- BaZr(BO3)2 in R-3c, rhombohedral: r²SCAN density 4.37 g/cm³, formation energy with respect to competing phases -24 meV/atom, atomization energy per atom 6.89 eV atom⁻¹
- In2Te2Se in Cc: r²SCAN+rVV10 ΔEf -0.49 eV atom⁻¹
- CaGe3S4 in Pm, monoclinic: r²SCAN+rVV10 net magnetic moment μ 0.00 μ_B/atom
- Heusler Pd2TiSn in Fm-3m: r²SCAN density 9.52 g/cm³, formation energy with respect to competing phases 25 meV/atom, atomization energy per atom 4.62 eV atom⁻¹, total density of states (TDOS) at EF 0.57 per eV per atom